DFT results

According to GGA-PBEsol, RuCo [R-3m, #166] (remark: not the ground state) has a mean Fermi velocity of 4.052 10⁵ m/s and a largest spin moment on one atom of 0.920 μB.

According to revTPSS, ZnPt [P63/mmc, #194] (using the PtSn cell parameters) has a mean Fermi velocity of 4.944 10⁵ m/s.

At the GGA-PBEsol level, WHfSbP [Imm2, #44] (under biaxial strain of +2.4% in the (001) plane) (remark: doubtful) shows a mean Fermi velocity of 3.538 10⁵ m/s.

According to DFT-LDA, ordered Mg0.5Cd0.5Te [R-3m, #166] has a mean Fermi velocity of 4.270 10⁵ m/s.

According to GGA-PBEsol, B2 FeCo [Pm-3m, #221] has a mean Fermi velocity of 3.319 10⁵ m/s, a spin polarisation near the Fermi level of -64.62 %, a largest spin moment on one atom of 2.684 μB, a Drude plasma energy (mean over directions) of 6.341 eV and a resistivity times mean free path, ρλ (mean over directions) of 7.111 10⁻¹⁶ Ω m². In the lab, it shows an ordered moment of 2.8 μB (for Fe, ordered alloy, approximate, neutron diffraction and magnetization).

At the rSCAN level, ordered Hf0.5Ti0.5N [P-6m2, #187] (remark: doubtful) shows a mean Fermi velocity of 4.237 10⁵ m/s.

At the GGA-PBE level, hcp La (biaxially strained by +3% in the (0001) plane, cell otherwise fixed) (remark: doubtful) shows a mean Fermi velocity of 3.102 10⁵ m/s.

At the r2SCAN meta-GGA level, Cr3Te [Fm-3m, #225] (remark: doubtful) shows a mean Fermi velocity of 2.756 10⁵ m/s.

At the GGA-PBE level, NiFe2 [P-3m1, #164] (under biaxial strain of -2% in the (0001) plane) shows a mean Fermi velocity of 2.994 10⁵ m/s, a largest spin moment on one atom of 2.447 μB, an energy relative to the unstrained cell of 10.97 meV/atom and a mean in-plane stress, positive in tension of -8.257 GPa.

At the GGA-PBEsol level, Al2PCl [R-3m, #166] (using the In2PCl cell parameters) (remark: doubtful) shows a mean Fermi velocity of 5.158 10⁵ m/s.

At the GGA-PBE level, rock-salt BiY [Fm-3m, #225] shows a mean Fermi velocity of 6.954 10⁵ m/s.

According to GGA-PBEsol, AuCu3-type In3Y (remark: doubtful) has a mean Fermi velocity of 6.402 10⁵ m/s.

At the GGA-PBE level, NiPdIrFe [Pmmm, #47] shows a mean Fermi velocity of 3.367 10⁵ m/s, a spin polarisation near the Fermi level of -5.55 % and a largest spin moment on one atom of 3.120 μB.

At the SCAN level, Sb [P63/mmc, #194] shows a mean Fermi velocity of 10.43 10⁵ m/s.

At the DFT-LDA level, ordered Hf0.5Zr0.5N [P-6m2, #187] (biaxially strained by +1.6% in the (0001) plane, cell otherwise fixed) (remark: doubtful) shows a mean Fermi velocity of 4.726 10⁵ m/s.

At the TPSS level, CoSi [P63/mmc, #194] (remark: doubtful) shows a mean Fermi velocity of 3.533 10⁵ m/s.

According to r2SCAN meta-GGA, ordered Ga0.25Al0.75 [Cmmm, #65] (remark: doubtful) has a mean Fermi velocity of 11.94 10⁵ m/s.

At the GGA-PBEsol level, hcp Al [P63/mmc] (remark: doubtful) shows a mean Fermi velocity of 14.81 10⁵ m/s.

According to GGA-PBEsol, L12 Pt3V (remark: doubtful) has a mean Fermi velocity of 2.532 10⁵ m/s.

At the GGA-PBE level, Sb2CuSn [Fm-3m] shows a mean Fermi velocity of 9.258 10⁵ m/s.

At the LAK level, Nb2CuAl [Pmmm] (remark: doubtful) shows a mean Fermi velocity of 3.821 10⁵ m/s.

According to GGA-PBEsol, WNiP2 [P-3m1] (remark: doubtful) has a mean Fermi velocity of 4.958 10⁵ m/s.

According to GGA-PBE, AlAgOSe [Pmm2, #25] (under an applied pressure of 2 GPa) has a mean Fermi velocity of 4.959 10⁵ m/s.

At the SCAN level, AlRh2Ir [P4/mmm, #123] shows a mean Fermi velocity of 4.482 10⁵ m/s.

According to r2SCAN meta-GGA, CeS [Fm-3m, #225] (using the LaS cell parameters) has a mean Fermi velocity of 3.938 10⁵ m/s, a shear modulus (Hill average) of 39.61 GPa, a Young's modulus (Hill average) of 98.48 GPa, an elastic constant C11 of 163.8 GPa, an elastic constant C12 of 13.96 GPa and an elastic constant C44 of 25.09 GPa.

According to GGA-PBEsol, SrSiCO [P3m1, #156] (remark: doubtful) has a mean Fermi velocity of 1.659 10⁵ m/s.

According to GGA-PBEsol, delafossite CoPtO2 (+1% strain applied along the [0001] axis) has a mean Fermi velocity of 6.347 10⁵ m/s, an energy relative to the unstrained cell of 1.580 meV/atom and a uniaxial stress, positive in tension of 5.461 GPa.

At the GGA-PBE level, ordered Hf0.5Ti0.5Si0.5Ge0.5 [Pmmm, #47] (remark: doubtful) shows a mean Fermi velocity of 3.756 10⁵ m/s.

According to r²SCAN+rVV10, PbSiPAs [R3m, #160] (under an applied pressure of 4 GPa) has a mean Fermi velocity of 10.83 10⁵ m/s.

According to r2SCAN meta-GGA, rock-salt CdTe [Fm-3m, #225] (under biaxial strain of -0.5% in the (001) plane) has a mean Fermi velocity of 4.628 10⁵ m/s, an energy relative to the unstrained cell of 0.491 meV/atom and a mean in-plane stress, positive in tension of -0.531 GPa.

According to DFT-LDA, hcp Re [P63/mmc] (+1.5% biaxial strain in the (0001) plane) (remark: doubtful) has a mean Fermi velocity of 4.806 10⁵ m/s.

At the LAK level, PtPdPI [P3m1, #156] (remark: doubtful) shows a mean Fermi velocity of 3.045 10⁵ m/s.